Task: estimate the r²SCAN result for trigonal PtNiSb2 (space group P-3m1).
Answer: energy of formation -0.35 eV per atom

Q: What does r²SCAN give for tetragonal CdZn5Ni4Pd2 (space group I4/mmm)?
A: The density is 9.515 g/cm³, the mean distance to the nearest neighbour is 2.520 Å, the lattice constant a is 3.988 Å, the lattice constant c is 19.47 Å, the mean distance from Zn to its 13 nearest neighbours is 2.687 Å and the mean distance from Cd to its 13 nearest neighbours is 2.720 Å.

Task: estimate the r²SCAN result for tetragonal Ga3MgSr (space group I-4m2).
Answer: lowest optical phonon at the zone centre (negative if imaginary) 91.86 cm⁻¹

Task: estimate the PBEsol result for Ta4P4Te3Se (space group C2) (remark: doubtful: it relaxed to a cell whose proportions differ from the given one's by over 8%).
Answer: longitudinal speed of sound in a polycrystal 4.779 km/s, transverse speed of sound in a polycrystal 2.763 km/s and elastic Debye temperature 344.6 K

Task: estimate the HSE06 result for Hf2TiPt9 (space group P-3m1) (-1.5% biaxial strain in the (0001) plane).
Answer: density of states within about 0.4 eV of the Fermi level 0.279 states/eV per atom, energy relative to the unstrained cell 11.45 meV/atom and mean in-plane stress, positive in tension -8.144 GPa

Q: What does rVV10 give for TaNbAl (space group I4mm)?
A: The density of states within about 0.2 eV of the Fermi level is 1.046 states/eV per atom and the mean Fermi velocity is 2.767 10⁵ m/s.

Q: What does r²SCAN give for orthorhombic V2CN (space group Amm2)?
A: The electron-phonon coupling constant λ is 0.557 and the electrons' mean free path at 300 K is 3.423 nm.

Q: What does HSE06 give for KNbO3 (space group P4mm) (-1.5% uniaxial strain along [001])?
A: The calculated band gap is 2.93 eV.

Task: estimate the r²SCAN result for tetragonal ZnCaGeSe4 (space group I-4).
Answer: volume 27.9 Å³ per atom

Task: estimate the PBEsol result for Ag2CdSnBr6 (space group R3).
Answer: lowest optical phonon at the zone centre (negative if imaginary) 36.96 cm⁻¹, mean electronic relative permittivity 5.812 and long-wavelength refractive index (mean over directions) 2.411

Q: What does r²SCAN give for LaCoCu2 (space group R3m)?
A: The density of states within about 0.2 eV of the Fermi level is 0.831 states/eV per atom and the mean Fermi velocity is 3.217 10⁵ m/s.

Task: estimate the PBEsol result for tetragonal CuSrO2.
Answer: resistivity times mean free path, ρλ (along c) 2026 10⁻¹⁶ Ω m²